DFT results

With r2SCAN meta-GGA, we obtain for Ba3SnO5 (space group Amm2) a volume per atom of 18 Å3/atom.